We ran DFT-HSE06 on AgTcO₄ (space group No. 141) and found that its calculated min. direct gap is 3.15 eV and its calculated band gap including spin-orbit coupling is 3.07 eV.
We ran DFT-HSE06 on CeBiNTe₂ (space group No. 129) and found that its calculated min. direct gap is 0.96 eV.
When La3Ga3Cr2O12 (space group Ia-3d) is calculated with DFT-HSE06, the calculated min. direct gap is 4.48 eV and the calculated band gap including spin-orbit coupling is 4.44 eV.
We ran DFT-HSE06 on MoTeCl₃O₂F₃ (space group No. 8) and found that its calculated min. direct gap is 4.42 eV and its calculated band gap including spin-orbit coupling is 4.17 eV.